DFT results

Rb3Bi7O9Te3 (No. 173) was studied in r²SCAN, where its formation energy equals -1.17 eV per atom.
Within r²SCAN, Ni4Ge3P9 (No. 148) is found to have a formation energy of -0.29 eV per atom.
NiTi7V7O24(PO4) (No. 1) was studied in r2SCAN+U, where its formation energy equals -2.80 eV per atom.
Within GGA-PBEsol, Ti8N7 (P4332) is found to have a formation energy of -1.87 eV per atom.